Simulation summary

[harmonic transition-state theory on optB88-vdW//rev-vdW-DF2] surface reaction RuCl2(CO)3_ads → RuCl(CO)3_ads + Cl_ads on Ru(0001) with 11.8 × 10¹⁴ cm⁻² of preadsorbed Si, 1.02 nm² cell (remark: the same calculation in rev-vdW-DF2 missed its lab check on clean surfaces' barriers; the layer has a lower arrangement that the search missed; an earlier saddle may be higher; may be too fast, as any rise to the separated fragments isn't counted): log10 of the reactive sticking probability at 300 °C = 0.0